Computed values

formula  space group  case  method  remark  isotropic hf interaction constant a of ⁶⁹Ga [MHz]  b(⁶⁹Ga) (axial hf term, A∥ = a + 2b) [MHz]
gallium mononitride  -  phosphorus–calcium defect pair (PN–CaGa), charge 0, spin 1/2, about C3v symmetry, nucleus: Ga with 4 N at 1.96 to 1.97 Å, 3.06 Å from the atom with the most spin  DD-PBE0 on HSE06 geometries  the isotropic part lacks core polarization  -8.24  0.32
zinc-blende GaAs  F-43m  Sn on Ga's site next to interstitial H, charge +1, spin 1/2, about C3v symmetry, nucleus: Ga with 4 As at 2.45 to 2.47 Å, 6.91 Å from the atom with the most spin, mean of 3 alike  r2SCAN on HSE06 geometries  this charge is never the stable one; the isotropic part lacks core polarization; in a test radical the isotropic part was over 25% off the all-electron value  14.7  0.47